With v2-sregTM, we obtain for a free-standing 2D crystal of niobium disulfide (NbS$_{2}$) [P$\bar{6}$m2] (4 ML) an E$_{vac}$ − E$_{F}$ of 6.22 eV.
Calculations on a substitutional Mn impurity at the Ag site in AgGaPtO$_{4}$ [Imma] (substitution level 1/4) with r2SCAN yield a cell length a of 5.981 Å, a b-axis length of 6.460 Å, a lattice parameter c of 8.661 Å, an average bond length at the dopant site (4 nearest neighbors) of 2.086 Å and a volume change per atom of -1.125 %.
Calculations on a (10$\bar{1}$0)-oriented Cs$_{2}$BiF$_{6}$ surface [P$\bar{3}$m1] (slab thickness = 16.8 Å) with LDA yield an E$_{vac}$ − E$_{F}$ of 5.37 eV.
Calculations on La$_{2}$Cu$_{4}$Ga$_{3}$Sn [P$\bar{4}$m2] with HSE06 yield a density of states within about 0.4 eV of the Fermi energy of 0.430 states/eV per atom.
With PBEsol, we obtain for LaIrPtSi2 [P4/nmm] (remark: without LO-TO splitting) a maximum zone-center phonon frequency (no LO-TO splitting) of 418 cm^-1.
Calculations on a neutral Nb vacancy in CoNbGe2 [P4/nmm] (32-atom cell, from the pure elements) with r2SCAN yield an energy of formation of 2.52 eV.
With optB88-vdW, we obtain for a neutral vanadium vacancy (site 5 of 6) in V$_{14}$WMo [Cmmm] (simulation box of 32 atoms) a density of states within about 0.4 eV of the Fermi energy of 1.454 states/eV per atom.
Calculations on a substitutional Br impurity at the O site in 3R-copper indium oxide (substitution level 1/14) with HSE06 yield a computed maximum bandgap in the neighbourhood of the Fermi energy of 1.213 eV and a computed gap between the highest occupied and lowest unoccupied levels of 0.000 eV.
Calculations on CoPt$_{2}$Ni$_{4}$ [R3m] with EAM (force field) (remark: without LO-TO splitting) yield a maximum zone-center phonon frequency (no LO-TO splitting) of 301 cm^-1.
Calculations on a (010)-oriented RuBiSb surface [P2$_{1}$/c] (slab thickness = 6.8 Å) with HSE06 yield a computed lowest direct bandgap of 0.298 eV.
With PBEsol, we obtain for a neutral V interstitial in MgMnVP2O8F2 [P-1] (30-atom cell) a net spin magnetic moment per cell of 17 μB and a largest local magnetic moment (spin contribution) of 4.211 μB.
Calculations on a free-standing 2D crystal of PoBiBr [P3m1] (3 ML) with rVV10 (remark: doubtful: the k-mesh, or the interpolation on it, may be too coarse) yield an E$_{vac}$ − E$_{F}$ of 3.91 eV.
With r2SCAN, we obtain for a (001)-oriented Au$_{4}$Si surface [C222$_{1}$] (slab thickness = 3.9 Å) an E$_{vac}$ − E$_{F}$ of 4.82 eV.
With r²SCAN+SOC, we obtain for Pd$_{3}$Tl$_{2}$SeS [R3m] a mean atomic volume of 20.6 A^3/atom.
Calculations on PdTl$_{2}$BrCl$_{5}$ [I4mm] with HSE12 (remark: doubtful: it includes the strain energy of another functional's geometry) yield a PdTl$_{2}$Cl$_{6}$–PdTl$_{2}$Br$_{6}$ mixing energy (Fm$\bar{3}$m endmembers as reference) of 1.525 meV atom⁻¹.
Calculations on a neutral Nb-on-Ta antisite in TaNbAl2 [P4/mmm] (32-atom cell, from the pure elements) with r2SCAN yield an energy of formation of -0.16 eV.